DFT results

GeSc2Se2Te2, nanosheet, bilayer, 0° twist, Se atop Te | LDA (remark: doubtful) | electron work function: 5.2 eV
SnSeTe, sheet, two layers, parallel, Te over Te | GGA-PBE (remark: doubtful) | electron work function: 5.6 eV
tantalum disulfide, nanosheet | rev-vdW-DF2 | electron work function: 5.2 eV
silicon, nanosheet, parallel bilayer, Si-on-Si stacking | LDA | electron work function: 4.2 eV
BeSiCS, nanosheet, double layer, interlayer rotation 180°, S at the C top site | PBE+D3(BJ) (remark: doubtful) | electron work function: 4.9 eV
cobalt ditelluride, nanosheet, bilayer, 0° twist, Te atop Co | r²SCAN | electron work function: 5.1 eV
HfSTe, sheet, two layers, turned 180°, Te over S | PBE+D3(BJ) (remark: doubtful) | electron work function: 4.8 eV
GeSb2S4, sheet, two layers, turned 180°, S over a deeper S | MS2 (remark: doubtful) | electron work function: 4.8 eV
InBiPBr, nanosheet | r²SCAN+D3(BJ) (remark: doubtful) | electron work function: 4.9 eV
niobium disulfide, nanosheet | rev-vdW-DF2 | electron work function: 6.3 eV
C, sheet, two layers, parallel, C over a hollow | HSE03 (remark: doubtful) | electron work function: 4.3 eV
Zn2AsBr, nanosheet, bilayer, 0° twist, Br atop As | PBE+D3(BJ) (remark: doubtful) | electron work function: 4.2 eV
TiSeTe, nanosheet, bilayer, 0° twist, Se atop Te | LDA (remark: doubtful) | electron work function: 5.0 eV
WSTe, nanosheet, double layer, interlayer rotation 180°, S at the W top site | GGA-PBE (remark: doubtful) | electron work function: 3.1 eV
niobium diselenide, nanosheet, double layer, interlayer rotation 180°, Se at the Nb top site | LDA | electron work function: 5.8 eV
zinc indium sulfide, nanosheet, parallel-stacked bilayer with S directly above non-interfacial S | LDA (remark: doubtful) | electron work function: 7.1 eV